DFT results

crystal  space group  system  method  remark  result
Ca2MgPt2  Immm  r2SCAN structure, axes a < b < c  DFT-PBEsol  -  G/A (ballistic) across (001) 0.379 ×10¹⁵ S/m²; G/A (ballistic) across (100) 0.517 ×10¹⁵ S/m²; G/A (ballistic) across (010) 0.548 ×10¹⁵ S/m²; G/A (ballistic) across (110) 0.540 ×10¹⁵ S/m²; G/A (ballistic) across (101) 0.517 ×10¹⁵ S/m²; G/A (ballistic) across (011) 0.522 ×10¹⁵ S/m²
SrPdAs  P63/mmc  after r2SCAN structural relaxation  DFT-HSE06  -  G/A (ballistic) across (0001) 0.0516 ×10¹⁵ S/m²; G/A (ballistic) across (10-10) 0.485 ×10¹⁵ S/m²; G/A (ballistic) across (11-20) 0.500 ×10¹⁵ S/m²; G/A (ballistic) across (10-11) 0.448 ×10¹⁵ S/m²
B2 AuZn  Pm-3m  after r2SCAN structural relaxation  r2SCAN + SOC  the lattice has imaginary phonons at 295 K in one or more functionals  G/A (ballistic) across (001) 0.897 ×10¹⁵ S/m²; G/A (ballistic) across (110) 0.881 ×10¹⁵ S/m²; G/A (ballistic) across (111) 0.917 ×10¹⁵ S/m²
CaCu5-type YCu5  -  -  DFT-PBEsol  not checked against measurements  G/A (ballistic) across (0001) 0.979 ×10¹⁵ S/m²; G/A (ballistic) across (10-10) 0.603 ×10¹⁵ S/m²; G/A (ballistic) across (11-20) 0.634 ×10¹⁵ S/m²; G/A (ballistic) across (10-11) 0.889 ×10¹⁵ S/m²; mean ballistic G/A, averaged over all planes 0.784 ×10¹⁵ S/m²
YRh5  P6/mmm  after r2SCAN structural relaxation  DFT-r2SCAN  -  G/A (ballistic) across (0001) 1.16 ×10¹⁵ S/m²; G/A (ballistic) across (10-10) 0.870 ×10¹⁵ S/m²; G/A (ballistic) across (11-20) 0.906 ×10¹⁵ S/m²; G/A (ballistic) across (10-11) 1.12 ×10¹⁵ S/m²
cubic perovskite ScRh3B  -  after r2SCAN structural relaxation  DFT-PBEsol  -  G/A (ballistic) across (001) 0.639 ×10¹⁵ S/m²; G/A (ballistic) across (110) 0.597 ×10¹⁵ S/m²; G/A (ballistic) across (111) 0.615 ×10¹⁵ S/m²
Ni3Sb  Pmmn  geometry optimized at the r²SCAN level, axis convention a < c < b  r2SCAN + SOC  -  G/A (ballistic) across (111) 0.886 ×10¹⁵ S/m²
Heusler Ni2TaGa  -  after r2SCAN structural relaxation  DFT-HSE06  the lattice has imaginary phonons at 295 K in one or more functionals  G/A (ballistic) across (001) 0.526 ×10¹⁵ S/m²; G/A (ballistic) across (110) 0.553 ×10¹⁵ S/m²; G/A (ballistic) across (111) 0.576 ×10¹⁵ S/m²
LaPd2Ga  Pnma  crystal structure from r²SCAN, lattice constants ordered c < b < a  LAK  -  G/A (ballistic) across (111) 0.320 ×10¹⁵ S/m²
Sr3In4Pb  Cmcm  r2SCAN structure, axes a < b < c  DFT-r2SCAN  -  G/A (ballistic) across (001) 0.0640 ×10¹⁵ S/m²; G/A (ballistic) across (100) 0.122 ×10¹⁵ S/m²; G/A (ballistic) across (010) 0.0871 ×10¹⁵ S/m²; G/A (ballistic) across (110) 0.117 ×10¹⁵ S/m²; G/A (ballistic) across (101) 0.118 ×10¹⁵ S/m²; G/A (ballistic) across (011) 0.0817 ×10¹⁵ S/m²
C54 TiGe2  Fddd  r2SCAN structure, axes a < b < c  DFT-r2SCAN  -  G/A (ballistic) across (111) 0.540 ×10¹⁵ S/m²
HfP2  Pnma  r²SCAN geometry, b < a < c setting  DFT-PBEsol  -  G/A (ballistic) across (111) 0.124 ×10¹⁵ S/m²
CaCu4In  F-43m  -  DFT-r2SCAN  not checked against measurements  G/A (ballistic) across (001) 0.602 ×10¹⁵ S/m²; G/A (ballistic) across (110) 0.654 ×10¹⁵ S/m²; G/A (ballistic) across (111) 0.647 ×10¹⁵ S/m²; mean ballistic G/A, averaged over all planes 0.636 ×10¹⁵ S/m²
fluorite-type PtAl2  Fm-3m  -  LAK  not checked against measurements  G/A (ballistic) across (001) 0.928 ×10¹⁵ S/m²; G/A (ballistic) across (110) 0.899 ×10¹⁵ S/m²; G/A (ballistic) across (111) 0.927 ×10¹⁵ S/m²; mean ballistic G/A, averaged over all planes 0.917 ×10¹⁵ S/m²
Li2CdPb  F-43m  after r2SCAN structural relaxation  DFT-HSE06  the lattice has imaginary phonons at 295 K in one or more functionals  G/A (ballistic) across (001) 0.148 ×10¹⁵ S/m²; G/A (ballistic) across (110) 0.144 ×10¹⁵ S/m²; G/A (ballistic) across (111) 0.143 ×10¹⁵ S/m²
Ga-I  -  geometry optimized at the r²SCAN level, axis convention a < c < b  DFT-PBEsol  -  G/A (ballistic) across (111) 0.501 ×10¹⁵ S/m²
padmaite (BiPdSe)  -  after r2SCAN structural relaxation  DFT-HSE06  -  G/A (ballistic) across (001) 0.261 ×10¹⁵ S/m²; G/A (ballistic) across (110) 0.248 ×10¹⁵ S/m²; G/A (ballistic) across (111) 0.250 ×10¹⁵ S/m²
LaAuAl  Pnma  relaxed using the r2SCAN functional, b the shortest axis and a the longest  DFT-PBEsol  -  G/A (ballistic) across (111) 0.424 ×10¹⁵ S/m²
MgCu2-type BaPt2  -  after r2SCAN structural relaxation  DFT-HSE06  -  G/A (ballistic) across (001) 0.255 ×10¹⁵ S/m²; G/A (ballistic) across (110) 0.255 ×10¹⁵ S/m²; G/A (ballistic) across (111) 0.250 ×10¹⁵ S/m²
Ca3Al2Ge2  Immm  r2SCAN structure, axes a < b < c  LAK  -  G/A (ballistic) across (111) 0.248 ×10¹⁵ S/m²
rock-salt ZrP  -  after r2SCAN structural relaxation  LAK  -  G/A (ballistic) across (001) 0.698 ×10¹⁵ S/m²; G/A (ballistic) across (110) 0.795 ×10¹⁵ S/m²; G/A (ballistic) across (111) 0.839 ×10¹⁵ S/m²
PdSn  Pnma  r2SCAN structure, axes b < a < c  DFT-HSE06  -  G/A (ballistic) across (001) 0.372 ×10¹⁵ S/m²; G/A (ballistic) across (100) 0.455 ×10¹⁵ S/m²; G/A (ballistic) across (010) 0.462 ×10¹⁵ S/m²; G/A (ballistic) across (110) 0.483 ×10¹⁵ S/m²; G/A (ballistic) across (101) 0.460 ×10¹⁵ S/m²; G/A (ballistic) across (011) 0.451 ×10¹⁵ S/m²
B2 MgAg  Pm-3m  r2SCAN structure  LAK  -  G/A (ballistic) across (001) 0.793 ×10¹⁵ S/m²; G/A (ballistic) across (110) 0.798 ×10¹⁵ S/m²; G/A (ballistic) across (111) 0.850 ×10¹⁵ S/m²
ScPtZn  Cmcm  geometry optimized at the r²SCAN level, axis convention a < c < b  DFT-r2SCAN  -  G/A (ballistic) across (111) 0.611 ×10¹⁵ S/m²
CaPtSn  Pnma  r²SCAN geometry, b < a < c setting  DFT-HSE06  -  G/A (ballistic) across (111) 0.381 ×10¹⁵ S/m²
LuIr3B2  P6/mmm  -  DFT-HSE06  not checked against measurements; the lattice has imaginary phonons at 295 K in one or more functionals  G/A (ballistic) across (0001) 0.509 ×10¹⁵ S/m²; G/A (ballistic) across (10-10) 0.316 ×10¹⁵ S/m²; G/A (ballistic) across (11-20) 0.317 ×10¹⁵ S/m²; G/A (ballistic) across (10-11) 0.473 ×10¹⁵ S/m²; mean ballistic G/A, averaged over all planes 0.397 ×10¹⁵ S/m²
ZrCuGe  Pnma  r²SCAN geometry, b < a < c setting  DFT-r2SCAN  -  G/A (ballistic) across (001) 0.313 ×10¹⁵ S/m²; G/A (ballistic) across (100) 0.456 ×10¹⁵ S/m²; G/A (ballistic) across (010) 0.336 ×10¹⁵ S/m²; G/A (ballistic) across (110) 0.361 ×10¹⁵ S/m²; G/A (ballistic) across (101) 0.422 ×10¹⁵ S/m²; G/A (ballistic) across (011) 0.334 ×10¹⁵ S/m²
LaPdGa6  P4/mmm  r2SCAN structure  DFT-r2SCAN  -  G/A (ballistic) across (001) 0.281 ×10¹⁵ S/m²; G/A (ballistic) across (100) 0.488 ×10¹⁵ S/m²; G/A (ballistic) across (110) 0.468 ×10¹⁵ S/m²; G/A (ballistic) across (101) 0.459 ×10¹⁵ S/m²; G/A (ballistic) across (111) 0.453 ×10¹⁵ S/m²
BaAg2As2  I4/mmm  after r2SCAN structural relaxation  r2SCAN + SOC  -  G/A (ballistic) across (001) 0.245 ×10¹⁵ S/m²; G/A (ballistic) across (100) 0.159 ×10¹⁵ S/m²; G/A (ballistic) across (110) 0.169 ×10¹⁵ S/m²; G/A (ballistic) across (101) 0.170 ×10¹⁵ S/m²; G/A (ballistic) across (111) 0.173 ×10¹⁵ S/m²
SrRh2P2  I4/mmm  r2SCAN structure  DFT-HSE06  -  G/A (ballistic) across (001) 0.469 ×10¹⁵ S/m²; G/A (ballistic) across (100) 0.498 ×10¹⁵ S/m²; G/A (ballistic) across (110) 0.506 ×10¹⁵ S/m²; G/A (ballistic) across (101) 0.505 ×10¹⁵ S/m²; G/A (ballistic) across (111) 0.511 ×10¹⁵ S/m²
ZrPd2  I4/mmm  after r2SCAN structural relaxation  r2SCAN + SOC  the lattice has imaginary phonons at 295 K in one or more functionals  G/A (ballistic) across (001) 0.439 ×10¹⁵ S/m²; G/A (ballistic) across (100) 0.673 ×10¹⁵ S/m²; G/A (ballistic) across (110) 0.671 ×10¹⁵ S/m²; G/A (ballistic) across (101) 0.640 ×10¹⁵ S/m²; G/A (ballistic) across (111) 0.656 ×10¹⁵ S/m²
Hf3AlN  Cmcm  geometry optimized at the r²SCAN level, axis convention a < c < b  LAK  -  G/A (ballistic) across (001) 0.411 ×10¹⁵ S/m²; G/A (ballistic) across (100) 0.734 ×10¹⁵ S/m²; G/A (ballistic) across (010) 0.220 ×10¹⁵ S/m²; G/A (ballistic) across (110) 0.707 ×10¹⁵ S/m²; G/A (ballistic) across (101) 0.700 ×10¹⁵ S/m²; G/A (ballistic) across (011) 0.357 ×10¹⁵ S/m²